Computed values

Ba5(BO3)3Br (Pnma)
functional: r²SCAN+rVV10
bulk modulus B<sub>0</sub>: 55 GPa

HfZrTeSe3 (C2/m)
functional: hybrid DFT (HSE06)
calculated E<sub>g</sub>: 0.50 eV

Tl<sub>3</sub>In(SO<sub>4</sub>)<sub>4</sub>F<sub>4</sub> (P-1)
functional: r²SCAN+rVV10
splitting between the lowest and next conduction bands at the conduction band minimum: 0.78 eV
minimum splitting between the top two valence bands near the VBM: 0.00 eV
minimum eigenvalue of the hole effective-mass tensor: 3.62 m₀
largest principal effective mass of holes: 13.22 m₀
depth of the highest opposite-spin valence state below the valence band maximum: 0.00 eV
separation ΔE between the top valence band and the next lower band at the hole band edge: 0.11 eV

RhPt5Ge2 (P2/m)
functional: DFT (r2SCAN)
crystallographic density D<sub>x</sub>: 16.85 g/cc
decomposition energy ΔE<sub>d</sub> (compound minus competing phases): 24 meV atom⁻¹
cohesion energy: 5.53 eV/atom
N(E<sub>F</sub>): 0.64 per eV per atom

KYS<sub>2</sub> (R-3m), P dopant on a S site
functional: the study of a defect (r²SCAN+rVV10, against HSE06's band edges)
formation energy of the defect with the Fermi level at mid-gap, under growth conditions that favour it: 1.33 eV

Zr<sub>13</sub>Pd<sub>10</sub>Cu<sub>3</sub>Sn<sub>13</sub> (P1), neutral Zr-site vacancy, in the zirconium-rich limit
functional: DFT (r2SCAN)
E<sub>form</sub>: 0.47 eV

YCo<sub>2</sub>Si<sub>2</sub> (I4/mmm), (1 0 3) surface plane, spin-paired calculation
functional: DFT (r2SCAN)
work function: 4.12 eV

Zn3MoN4 (Pmn21), (010) surface
functional: DFT (r2SCAN)
surface energy σ: 0.97 J/m^2

TiO<sub>2</sub> (P4<sub>1</sub>2<sub>1</sub>2)
functional: DFT (r2SCAN)
calculated E<sub>g</sub>: 2.57 eV
expt.: TiO2 (anatase, I41/amd): band gap = 3.3 eV

NaBiTiO<sub>4</sub> (Pca2<sub>1</sub>)
functional: r²SCAN+rVV10
m*<sub>DOS</sub>,e: 3.08 m₀
hole density-of-states effective mass: 7.41 m₀
smallest splitting between the lowest and next conduction bands near the conduction band minimum: 0.00 eV
effective electron mass m<sub>n</sub>* in the direction of lowest mass: 0.82 m₀
energy of the lowest opposite-spin conduction state above the conduction band minimum: 0.00 eV
splitting between the lowest and next conduction bands at the conduction band minimum: 0.00 eV

ThHf<sub>2</sub>N<sub>4</sub> (Pnma)
functional: r²SCAN+rVV10
magnetic moment per atom: 0.00 Bohr magnetons per atom

ReCo<sub>8</sub> (I4/mmm)
functional: DFT (r2SCAN)
average volume per atom: 11.3 Å^3/atom